Calculated properties

PBEsol (partly with r²SCAN force constants) + T-matrix and Boltzmann transport gives interstitial Li in 3C-SiC (F-43m, cubic) (defects of charge +1, ignoring scattering from mobile carriers) (remark: the same calculation in r2SCAN missed its lab check on dopants that give free carriers; the defect's scattering is probably a little low; may not be converged in the phonon mesh) a kL (300 K, defect conc. 1e17 cm⁻³) of 483 W/(m·K), a κ_lat(300 K) at a defect concentration of 1×10¹⁸ cm⁻³ of 481 W/(m·K), a lattice thermal conductivity at 300 K for a defect concentration of 1 × 10¹⁹ cm⁻³ of 463 W/(m·K), a 300 K lattice thermal conductivity at a defect density of 1E20 cm-3 of 369 W/(m·K) and a κph (T = 300 K, n_def = 1 × 10²¹ cm⁻³) of 210 W/(m·K).